DFT (PBEsol) predicts that BaPtSnSi2 [I4mm, no. 107] has a K0 of 90 GPa.
DFT (PBEsol) gives Ta4VN5 [P-6m2, no. 187] a K0 of 357 GPa.
HSE12s predicts that ZrRu2Zn [P4/mmm, no. 123] has a K0 of 198 GPa.
DFT (PBEsol) predicts that ScLa2Zn3 [P4/mmm, no. 123] has a K0 of 60 GPa.
PET-OMAD-S (machine-learned potential) gives HfTeH2 [R3m, no. 160] a K0 of 93 GPa.
MACE-MPA-0 (machine-learned potential) gives Y4Pb7Ge [Cm, no. 8] a K0 of 52 GPa.
PET-MAD-S 1.6 (machine-learned potential) predicts that LiBrF4 [I-4, no. 82] (remark: doubtful: it relaxed to a cell whose proportions differ from the given one's by over 8%) has a K0 of 19 GPa.
DFT (PBEsol) predicts that Ta6Nb [R-3, no. 148] has a K0 of 205 GPa.
PET-OMAD-S (machine-learned potential) predicts that SrPtGa2Si [I4mm, no. 107] has a K0 of 83 GPa.
DFT (PBEsol) gives AuAg2Zn [P4/mmm, no. 123] a K0 of 130 GPa.
PET-OMat-S (machine-learned potential) predicts that Sc2Cd [Cmcm, no. 63] has a K0 of 60 GPa.
MACE-MPA-0 (machine-learned potential) gives V2AuCu [P4/mmm] a K0 of 157 GPa.
PET-MAD-S 1.6+D3(BJ) (machine-learned potential) predicts that In7AlSb8 [R3m] has a K0 of 46 GPa.
DFT (PBEsol) gives TiIrSi [Pnma, no. 62] a K0 of 227 GPa.
MACE-MPA-0 (machine-learned potential) gives NbMo3 [Fm-3m, no. 225] a K0 of 299 GPa.
DFT (PBEsol) predicts that PtAuSn4 [P4/mmm, no. 123] has a K0 of 91 GPa.